Simulation summary

formula & space group & functional & remark & net moment [μB per atom] \\
\hline
tetragonal Cu$_9$BaGe$_4$ & #140 & DFT (r2SCAN) & - & 0.00 \\
tetragonal Ir$_6$ThY$_6$ & #107 & DFT (r2SCAN) & the magnetic order is undecided & 0.01 \\
ZrTi3Si2 & Fmm2 & DFT (r2SCAN) & - & 0.00 \\
orthorhombic Rh$_2$TlO$_4$ & #59 & DFT (r2SCAN) & - & 0.00 \\
Zr11N12 & R-3m & DFT (r2SCAN) & - & 0.00 \\
orthorhombic Sc$_2$SrS$_4$ & #62 & r2SCAN+rVV10 & - & 0.00 \\
BaHfSe2S & Pnma & r2SCAN+rVV10 & - & 0.00 \\
orthorhombic Ba$_6$N & #62 & r2SCAN+D3 & the magnetic order is undecided & 0.15 \\
hexagonal Sc$_5$KO$_2$ & #187 & DFT (r2SCAN) & the magnetic order is undecided & 0.09 \\
tetragonal Cd$_2$BaAs$_2$ & #139 & r2SCAN+rVV10 & - & 0.00 \\
monoclinic Mg$_5$In$_4$Ga$_2$O$_{24}$P$_4$ & #12 & r2SCAN+rVV10 & - & 0.00 \\
SrAc2O4 & I-42d & DFT (r2SCAN) & - & 0.00 \\
tetragonal Zn$_2$Nd$_2$Ba$_2$H & #82 & r2SCAN+rVV10 & 4f moments left out; the magnetic order is undecided & 0.11 \\
hexagonal CoWP & #189 & DFT (r2SCAN) & the magnetic order is undecided & 0.03 \\
tetragonal MgCu$_2$SiSe$_4$ & #121 & DFT (PBEsol) & - & 0.00 \\
hexagonal W$_6$Ta$_8$InSi$_{14}$N$_{35}$ & #174 & DFT (PBEsol) & - & 0.00 \\
Zn16Ge15BiSb31Se & P1 & HSEsol & - & 0.00 \\
Mg3Ga4O9 & C2/m & hybrid DFT (HSE06) & - & 0.00 \\
orthorhombic TiSi$_2$O$_6$ & #60 & hybrid DFT (HSE06) & - & 0.00 \\
orthorhombic CrLaSi$_2$ & #63 & DFT (r2SCAN) & - & 0.00 \\
rhombohedral TaAl$_2$Ga$_6$NaN$_{10}$ & #160 & DFT (r2SCAN) & - & 0.00 \\
tetragonal MgY$_2$As$_2$Te & #129 & r2SCAN+rVV10 & - & 0.00 \\
hexagonal MoZr$_2$C$_3$ & #194 & DFT (r2SCAN) & - & 0.00 \\
cubic SnCe$_7$O$_{16}$ & #225 & DFT (r2SCAN) & - & 0.00 \\